With DD-r²SCANH, we obtain for CsRbOsO$_4$ (I$\bar{4}$) a calculated minimum direct band gap of 5.147 eV.
With SCAN, we obtain for L10 NbIr (uniaxial strain ∥ [001]: -2%) a D(E) averaged from about 0.2 eV below to about 0.2 eV above E$_F$ of 0.751 states/eV per atom and a Fermi velocity averaged over the Fermi surface of 6.409 10⁵ m/s.
With MACE-MPA-0 (machine-learned potential), we obtain for La2BiAs (P4/mmm) an arithmetic mean of the Voigt and Reuss shear moduli of 35.11 GPa, a Hill Young's modulus E$_H$ of 86.10 GPa, a C11 of 98.64 GPa, a C12 of 46.11 GPa, a C13 of 14.07 GPa and a C33 of 125.9 GPa.
With PET-OMAD-S (machine-learned potential), we obtain for In$_3$Al$_3$As$_2$Sb$_4$ (P3m1) a C44 of 21.03 GPa, a Poisson's ratio from the Hill-averaged bulk and shear moduli of 0.290, an empirically estimated Vickers hardness of 3.647 GPa, an isotropic aggregate V$_P$ of 4.056 km/s, a polycrystalline transverse sound velocity of 2.207 km/s and a Debye temperature from elastic constants of 236.8 K.
With DFT-LDA, we obtain for TiW$_2$TaC$_4$ (P2/m) a D(E) averaged from about 0.2 eV below to about 0.2 eV above E$_F$ of 0.362 states/eV per atom.
With Hartree-Fock, we obtain for Ag$_2$PbS$_3$ (Cmc2$_1$) a calculated E$_{gap}$ of 6.23 eV.
With SCAN, we obtain for AuScTe$_2$ (I$\bar{4}$2d) (remark: doubtful: it includes the strain energy of another functional's geometry) a heat of formation of -0.69 eV per atom.
With HSE06 hybrid DFT, we obtain for Sr$_2$Pb$_2$Mg$_2$P$_2$BiSb (Cm) (remark: doubtful) a directional harmonic mean hole mass ⟨1/m$_h$*⟩⁻¹ of 0.456 m₀.
Calculations on Fe$_7$Pb (I4/mmm) with SCAN+rVV10 yield a magnetic moment per atom of 2.24 μB/atom.
With PBE+U, we obtain for Eu$_3$Pt$_2$Al$_7$ (R$\bar{3}$m) a largest local magnetic moment (spin contribution) of 6.740 Bohr magnetons.
With TM, we obtain for Li3MoO3Cl3 (R3) a calculated E$_{gap}$ of 2.91 eV.
Calculations on PdIn (P6/mmm) with MACE-MPA-0 (machine-learned potential) yield an arithmetic mean of the Voigt and Reuss shear moduli of 36.35 GPa, a Hill Young's modulus E$_H$ of 94.94 GPa, an energy per atom referenced to the CsCl-type structure of 20.24 meV atom⁻¹, a Poisson's ratio from the Hill-averaged bulk and shear moduli of 0.306, an isotropic aggregate V$_P$ of 3.883 km/s and a polycrystalline transverse sound velocity of 2.053 km/s.
With EV93, we obtain for ordered LiCNSe$_{0.5}$S$_{0.5}$ (P1) a calculated E$_{gap}$ of 4.41 eV.
With PET-OMat-S (machine-learned potential), we obtain for Zr$_3$TaSn$_2$ (P$\bar{3}$m1) a volume per atom of 21.4 Å3/atom.
With DFT (PBEsol), we obtain for ordered In$_{0.75}$Al$_{0.25}$Sb$_{0.75}$P$_{0.25}$ (P3m1) a volume per atom of 30.8 Å3/atom.
With DFT (PBEsol), we obtain for Hg$_2$Mg$_5$S$_4$Se$_3$ (R3m) ((11$\bar{2}$0) biaxial strain, ε = +1.5%) (remark: doubtful: the gap is so narrow that the bands may be inverted) a directional harmonic mean hole mass ⟨1/m$_h$*⟩⁻¹ of 0.196 m₀.